Simulation summary

1. Na3CrO4 in I-42m: PET-OMat-S (machine-learned potential) (remark: without LO-TO splitting) ω_max(Γ) 779 cm⁻¹
2. Ru2PtGa4 in I4/mmm, neutral He interstitial, 28-atom cell: DFT-r2SCAN mean density of states in a window of roughly ±0.4 eV centred on EF 0.370 states/eV per atom
3. YZn2Al2 in Fmmm: PBEsol+SOC mean density of states in a window of roughly ±0.4 eV centred on EF 0.275 states/eV per atom
4. Fe2Pt5Pd5 in C2/m, Ag substituting for Pt (next to 2 Fe, 7 Pd and 3 Pt), 1 in 15: PBEsol+DMFT maximum long-time d-shell magnetic moment in the paramagnetic phase 2.977 μB, maximum instantaneous local moment of a d shell 3.101 μB
5. ScZrRh2 in P4/mmm, Hf substituting for Sc, 1 in 8: r2SCAN+SOC mean density of states in a window of roughly ±0.4 eV centred on EF 0.730 states/eV per atom
6. CsKLi2Cd2O4 in Cm: DFT-HSE06 mean nearest-neighbour (NN) distance of cesium for a coordination number of 15 3.331 Å, mean nearest-neighbour (NN) distance of potassium for a coordination number of 15 3.247 Å
7. TiPd4Al3 in R-3m, #166, neutral Al vacancy (site 2 of 2), 32-atom cell, chemical potentials of the pure elements: DFT-r2SCAN energy of formation 2.1 eV
8. BTO (BaTiO3) in C2221, #20: DFT-HSE06 computed widest band gap in the vicinity of the Fermi level 3.608 eV, computed energy gap between occupied and unoccupied states 3.608 eV; vs expt.: BaTiO3 (P4mm): band gap 3.2 eV (undoped)
9. EuAgSeF (1 0 0) surface in P4/nmm, #129, 10.2 Å slab: DFT-HSE06 (remark: doubtful) electron affinity χ 2.8 eV
10. Hf4ZrSe8Te2, neutral Zr-on-Hf antisite (site 2 of 4) in a sheet, 30 atoms/cell: MS1 (remark: doubtful: the cell may not be fully relaxed) E_vac − E_VBM 5.1 eV
11. yttrium(III) sulfide (Y2S3) in Pnma, #62, (0 1 0)-oriented surface, 5.7 Å slab: DFT-HSE06 mean NN distance 2.620 Å, film thickness t from the outermost nuclear positions 5.969 Å, shortest nearest-neighbor distance 2.539 Å
12. Mg8PdAu2 in Immm, #71: DFT-HSE06 mean density of states in a window of roughly ±0.4 eV centred on EF 0.291 states/eV per atom
13. AuZnGe in F-43m, #216, Cd substitutional on Au, substitution level 1/8: DFT-r2SCAN length of lattice vector a 6.091 Å, avg. dopant–NN distance (8 neighbors) 2.765 Å, change in cell volume per atom 0.739 %
14. LaCrOSe2 (0 1 0) surface in C2/m, #12, 5.8 Å slab: DFT-r2SCAN electron affinity χ 3.4 eV
15. Sc4AsTe3 in Cmmm, #65, Si substitutional on As, substitution level 1/4: DFT-HSE06 mean density of states in a window of roughly ±0.4 eV centred on EF 0.416 states/eV per atom
16. FeNi2 in I4/mmm, (110) surface, 8.7 Å film: WC computed bandgap 0.0 eV
17. Hf3Cu in P4/mmm: HSE12s mean density of states in a window of roughly ±0.4 eV centred on EF 0.766 states/eV per atom
18. rutile titania in P42/mnm, #136, Rh substitutional on Ti, substitution level 1/16: r2SCAN+D3(BJ) net spin magnetic moment per cell 1 μB, largest atomic spin magnetic moment 0.537 μB
19. molybdenum mononitride (MoN) in P63/mmc, #194, H substitutional on N, substitution level 1/16: DFT-r2SCAN length of lattice vector a 2.850 Å, lattice parameter c 11.37 Å, avg. dopant–NN distance (6 neighbors) 2.156 Å, change in cell volume per atom -0.342 %
20. MgHfAs2 in R3m, #160, Bi substitutional on As (site 1 of 2), substitution level 1/32: MS1 (remark: doubtful: it includes the strain energy of another functional's geometry) substitution energy 1.6 eV
21. silver antimony sulfide (AgSbS2) in Pnma, #62: HISS computed bandgap 2.3 eV; vs expt.: AgSbS2 (phase not stated): band gap 1.72 eV
22. GeSi4O10 in F222, #22, neutral O vacancy (site 2 of 3), 30-atom cell, chemical potentials of the pure elements: DFT-HSE06 (remark: doubtful: two programs disagree under PBEsol) energy of formation 6.0 eV
23. RuSn5Pb3 in P-62m, #189: DFT-PBEsol mean atomic volume 26 Å³/atom
24. Rh2InSn (1 0 0) surface in I4/mmm, #139, 4.4 Å slab: DFT-r2SCAN surface energy per unit area 1.1 J/m²